Simulation summary

Crystal  Theory  Remark  Result
As in place of one Si atom 0.6 Å below the Si-terminated hexagonal MoSi2(10-11) surface  rev-vdW-DF2  this method missed its lab check on pure metals  substitution energy (As taken from gaseous AsH3 minus 3/2 H2, Si returned to solid Si) -1.21 eV; segregation energy (from the like site 4.5 Å deep, negative if this site is favored) -1.26 eV
single ruthenium solute atom on a substitutional site 4.0 Å below the (110) surface of rhodium  r2SCAN+rVV10 on rescaled rev-vdW-DF2 geometries  the same calculation in rev-vdW-DF2 missed its lab check on pure metals  substitution energy (Ru taken from solid Ru, Rh returned to solid Rh) 0.01 eV; segregation energy (from the like site 5.2 Å deep, negative if this site is favored) -0.03 eV